First-principles data

Calculations on orthorhombic CrIrP (space group Pnma, orthorhombic) with r2SCAN meta-GGA yield a V_zz at the Ir nucleus of -9.45 ×10²¹ V/m² and an Ir quadrupolar asymmetry parameter η_Q of 0.86.
With r2SCAN meta-GGA, we obtain for tetragonal Y5AlSi2 (space group I4/mcm, tetragonal) a V_zz at the Al nucleus of 0.14 ×10²¹ V/m², an unsigned quadrupole coupling constant (QCC) of Al of 0.486 MHz and a maximum aluminum nuclear quadrupole resonance (NQR) frequency of 0.146 MHz.
Calculations on tetragonal Au4Sb (space group I4/m, tetragonal) with r2SCAN meta-GGA yield a V_zz at the Au nucleus of 4.62 ×10²¹ V/m², an Au quadrupolar asymmetry parameter η_Q of 0.50, an unsigned quadrupole coupling constant (QCC) of Au of 61.1 MHz and a maximum gold nuclear quadrupole resonance (NQR) frequency of 31.8 MHz.
With r2SCAN meta-GGA, we obtain for Ir2CoGa (space group P4/mmm) a V_zz at the Ir nucleus of -0.64 ×10²¹ V/m², an Ir quadrupolar asymmetry parameter η_Q of 0.00, an unsigned quadrupole coupling constant (QCC) of Ir of 12.7 MHz, a maximum iridium nuclear quadrupole resonance (NQR) frequency of 6.33 MHz and a V_zz at the Co nucleus of -3.53 ×10²¹ V/m².
Calculations on orthorhombic Zr6AuZn5 (space group Immm, orthorhombic) with r2SCAN meta-GGA yield a V_zz at the Au nucleus of 0.62 ×10²¹ V/m², an Au quadrupolar asymmetry parameter η_Q of 0.68, an unsigned quadrupole coupling constant (QCC) of Au of 8.25 MHz and a maximum gold nuclear quadrupole resonance (NQR) frequency of 4.43 MHz.
Calculations on monoclinic K2HgCdF6 (space group P21/c, monoclinic) with r2SCAN meta-GGA yield a V_zz at the Hg nucleus of -2.62 ×10²¹ V/m² and a Hg quadrupolar asymmetry parameter η_Q of 0.60.
With r2SCAN meta-GGA, we obtain for orthorhombic Pd5PtAl2 (space group Pbam, orthorhombic) a V_zz at the Pt nucleus of -10.8 ×10²¹ V/m², a Pt quadrupolar asymmetry parameter η_Q of 0.17 and an Al quadrupolar asymmetry parameter η_Q of 0.05.
Calculations on Gd3AuO6 (space group P-1) with r2SCAN meta-GGA yield a V_zz at the Au nucleus of 13.3 ×10²¹ V/m², an Au quadrupolar asymmetry parameter η_Q of 0.48, an unsigned quadrupole coupling constant (QCC) of Au of 176 MHz and a maximum gold nuclear quadrupole resonance (NQR) frequency of 91.3 MHz.
With r2SCAN+U, we obtain for trigonal NaHgNpBr6 (space group P312, trigonal) a V_zz at the Hg nucleus of 1.02 ×10²¹ V/m² and a Hg quadrupolar asymmetry parameter η_Q of 0.66.
With r2SCAN meta-GGA, we obtain for hexagonal PtZn5 (space group P-62m, hexagonal) a V_zz at the Pt nucleus of 2.26 ×10²¹ V/m² and a Pt quadrupolar asymmetry parameter η_Q of 0.00.
With r2SCAN meta-GGA, we obtain for Ba2Ir2Si2B (space group C2/m) a V_zz at the Ir nucleus of 9.00 ×10²¹ V/m² and an Ir quadrupolar asymmetry parameter η_Q of 0.01.
With r2SCAN meta-GGA, we obtain for tetragonal Sc2Mg2Ag2AuTl (space group P-4m2, tetragonal) a V_zz at the Tl nucleus of 0.48 ×10²¹ V/m².
With r2SCAN meta-GGA, we obtain for Ti5MoIr6 (space group Immm) a V_zz at the Mo nucleus of 1.75 ×10²¹ V/m², a Mo quadrupolar asymmetry parameter η_Q of 0.57, an unsigned quadrupole coupling constant (QCC) of Mo of 0.928 MHz and a maximum molybdenum nuclear quadrupole resonance (NQR) frequency of 0.264 MHz.
With r2SCAN meta-GGA, we obtain for tetragonal La2Pd2Pt4Si (space group I4/mmm, tetragonal) a V_zz at the Pt nucleus of -16.2 ×10²¹ V/m² and a Pt quadrupolar asymmetry parameter η_Q of 0.48.
With r2SCAN+rVV10, we obtain for cubic Au2Se (space group Pn-3m, cubic) a V_zz at the Au nucleus of -47.5 ×10²¹ V/m², an Au quadrupolar asymmetry parameter η_Q of 0.00, an unsigned quadrupole coupling constant (QCC) of Au of 628 MHz and a maximum gold nuclear quadrupole resonance (NQR) frequency of 314 MHz.
Calculations on monoclinic CsAu(NH3) (space group C2/c, monoclinic) with r2SCAN meta-GGA yield a V_zz at the Au nucleus of 16.9 ×10²¹ V/m² and an Au quadrupolar asymmetry parameter η_Q of 0.65.